crystal & symmetry & functional & result \\
\hline
NaSiB3 & Pnma & r2SCAN meta-GGA & crystallographic density D_x 2.33 g/cc; energy relative to competing phases 150 meV/atom; atomisation energy per atom 4.86 eV atom⁻¹ \\
Cs2CdGeSe4 & C2/c & r²SCAN+rVV10 & crystallographic density D_x 4.70 g/cc; energy relative to competing phases -3 meV/atom; atomisation energy per atom 3.21 eV atom⁻¹ \\
orthorhombic GaLi3Ge2 & Cmcm & r²SCAN+rVV10 & crystallographic density D_x 4.01 g/cc; energy relative to competing phases 81 meV/atom; atomisation energy per atom 2.94 eV atom⁻¹; DOS at the Fermi level 0.21 per eV per atom \\
monoclinic Al10Ga5Sb8As7 & C2 & r²SCAN+rVV10 & crystallographic density D_x 4.54 g/cc; energy relative to competing phases 40 meV/atom; atomisation energy per atom 3.57 eV atom⁻¹ \\